DFT results

When Rh5ZrSc2Si2 (No. 127) is calculated with DFT (r2SCAN), the minimum Rh–Si interatomic distance is 2.38 Å, the minimum Sc–Si interatomic distance is 2.71 Å and the minimum Zr–Rh interatomic distance is 2.76 Å.
We ran r2SCAN+U on SrFeO3 (strontium ferrate(IV)) (No. 20) and found that its minimum Fe–O interatomic distance is 1.84 Å and its minimum Sr–O interatomic distance is 2.60 Å.
When PbK2GeO4 (No. 31) is calculated with DFT (r2SCAN), the minimum Ge–O interatomic distance is 1.75 Å, the minimum Pb–O interatomic distance is 2.15 Å and the minimum K–O interatomic distance is 2.62 Å.
We ran DFT (r2SCAN) on Pd6NiV (No. 123) and found that its minimum Pd–Pd interatomic distance is 2.70 Å, its minimum V–Pd interatomic distance is 2.71 Å and its minimum Ni–Pd interatomic distance is 2.73 Å.